Calculated properties

gaseous V(NtBu)H3⁺, doublet, rearranged, cation of: (tert-butylimido)trihydridovanadium by ωB97X-D3(BJ) (remark: lacks the spin-orbit correction) => distance between V and N 1.800 Å, shortest V–H interatomic distance 1.932 Å